compound  symmetry  case  method  remark  result
GaErO₃  P6₃cm  -  HSE06 hybrid DFT  4f levels left out  calculated min. direct gap 4.80 eV; calculated Eg^SOC 4.72 eV
Mg2SnTa2O9  Cc  -  HSE06 hybrid DFT  -  average volume per atom 11.4 Å3/atom
AcHO  Pnma  (201) face  r2SCAN meta-GGA  -  specific surface energy 0.81 J/m^2
Cu₂Sr₆O₉  P4/mnc  -  r2SCAN+U  -  K0 92 GPa
PbLi₃Sb₃Te₇  R3  -  HSE06 hybrid DFT  -  calculated min. direct gap 1.12 eV
Ir₂MnO₄  Fd3̄m  -  r2SCAN+U  -  density 9.97 g/cm³
HfPd₂S₆  R3̄m  -  r2SCAN+rVV10  -  magnetic moment 0.00 μB per atom
Bi₆Ba₅O₁₈  P321  -  r2SCAN, from the optical spectrum  -  free-carrier plasma frequency ωp 3.61 eV